When a manganese dopant on an aluminum site (Mn_{Al}) in ordered AlSb0.5As0.5 [P-4m2, no. 115] (defect formation energy minimized over growth conditions) is calculated with r2SCAN+rVV10 with HSE06 band edges, the formation energy with the Fermi level at midgap is 0.90 eV.
When Mg on In's site in ZnInGaO4 [R3m] (in the growth that favours it most) is calculated with r2SCAN with HSE06 band edges, the formation energy with the Fermi level at midgap is 1.26 eV.
We ran r2SCAN with HSE06 band edges on an aluminum dopant on a germanium site (Al_{Ge}) in SrGeTeO6 [P312, no. 149] (defect formation energy minimized over growth conditions) (remark: further charges may be stable) and found that its formation energy with the Fermi level at midgap is 0.55 eV.
We ran r2SCAN with HSE06 band edges on a gadolinium dopant on a zinc site (Gd_{Zn}) in ZnBeGe2N4 [I-4, no. 82] (chemical potential limit: equilibrium with host decomposition phases) and found that its formation energy with the Fermi level at midgap is 2.75 eV.
We ran r2SCAN with HSE06 band edges on As on Nb's site in ferroelectric LiNbO3 [R3c] (in the growth that favours it most) and found that its formation energy with the Fermi level at midgap is 1.46 eV.
When Ba on Ca's site in BaCaO2 [Pnma] (in the growth that favours it most) is calculated with r2SCAN with HSE06 band edges, the formation energy with the Fermi level at midgap is 0.57 eV.
We ran r2SCAN+rVV10 with HSE06 band edges on Mn on Zn's site in AgZnInSe3 [Cm] (in the growth that favours it most) and found that its formation energy with the Fermi level at midgap is 0.08 eV.
We ran r2SCAN with HSE06 band edges on Nb on Ti's site in Pb3ZrTi2O9 [Pmm2] (in the growth that favours it most) (remark: further charges may be stable) and found that its formation energy with the Fermi level at midgap is -0.20 eV.
We ran r2SCAN with HSE06 band edges on Y on Ba's site in BaNiO2 [Cmcm] (in the growth that favours it most) (remark: further charges may be stable) and found that its formation energy with the Fermi level at midgap is 1.93 eV.
We ran r2SCAN with HSE06 band edges on a native bromine interstitial (Br_{i}) in Ba2(BO3)Br [P-3m1, no. 164] (defect formation energy minimized over growth conditions) (remark: further charges may be stable) and found that its formation energy with the Fermi level at midgap is -0.47 eV.
We ran r2SCAN with HSE06 band edges on a nickel dopant on a magnesium site (Ni_{Mg}) in low clinoenstatite magnesium metasilicate (site 4e, (x, y, z) = (0.25, 0.65, 0.47), μ limit with the lowest defect E_form) (remark: further charges may be stable) and found that its formation energy with the Fermi level at midgap is 0.13 eV.
We ran r2SCAN+rVV10 with HSE06 band edges on a manganese dopant on a lithium site (Mn_{Li}) in KLi2AsSe4 [I-42m, no. 121] (defect formation energy minimized over growth conditions) (remark: further charges may be stable) and found that its formation energy with the Fermi level at midgap is 0.55 eV.
We ran r2SCAN with HSE06 band edges on an oxygen dopant on a fluorine site (O_{F}) in rutile magnesium difluoride (defect formation energy minimized over growth conditions) and found that its formation energy with the Fermi level at midgap is 1.73 eV.
When silicon at a substitutional site (Si_{C}) in diamond (carbon) (defect formation energy minimized over growth conditions) is calculated with r2SCAN with HSE06 band edges, the formation energy with the Fermi level at midgap is 5.03 eV.
When a hafnium dopant on an indium site (Hf_{In}) in indium trifluoride (InF3) [R-3c, no. 167] (defect formation energy minimized over growth conditions) is calculated with r2SCAN with HSE06 band edges (remark: further charges may be stable), the formation energy with the Fermi level at midgap is -2.10 eV.
When a vanadium dopant on a silicon site in tribarium silicate (Ba3SiO5) [I4/mcm, no. 140] (defect formation energy minimized over growth conditions) is calculated with r2SCAN with HSE06 band edges, the formation energy with the Fermi level at midgap is -0.31 eV.